formula	system	functional	remark	result
polar orthorhombic (Pca21) HfO2 with Gd on 12.5% of the cation sites and compensating vacancies on 3.12% of the O sites	(111) film at 0% biaxial strain, one quasi-random Hf28Gd4O62 cell, uniform polarization reversal through the tetragonal structure	HSE06 on r²SCAN+rVV10 geometries	the tetragonal structure is distorted; 4f levels left out	theoretical band gap (at the transition state) 5.60 eV
BaTiO3-based perovskite alloy with 4 Bi on the Ba sublattice and 4 Sc on the Ti sublattice per 8 formula units	one SQS cell, zero stress, Cc symmetry	HSE06 on r²SCAN+rVV10 geometries	not checked against measurements	theoretical band gap 4.54 eV